Computed values

| formula | symmetry | case | functional | volume per atom [Å³/atom] |
|---|---|---|---|---|
| Rh2Ag | P-3m1 | - | MACE-MPA-0 (machine-learned potential) | 15.3 |
| trigonal Ca2Ni3CuSi2 | P3m1, No. 156 | - | HSE06 | 17.1 |
| rhombohedral In2Se | R-3m, No. 166 | - | HISS | 27.5 |
| monoclinic Sr2AgMg | P21/m, No. 11 | - | HSE06 | 36.4 |
| L11 PtAg | R-3m | - | r2SCAN | 16.1 |
| MoW | P4/mmm | 3 + 3 superlattice | PET-OMAD-S (machine-learned potential) | 15.5 |
| Nb2SeS | Pmm2 | 1 + 1 superlattice | PET-OMat-S (machine-learned potential) | 17.0 |
| Y2Co3RuSi4 | P-4m2 | - | PBEsol | 14.8 |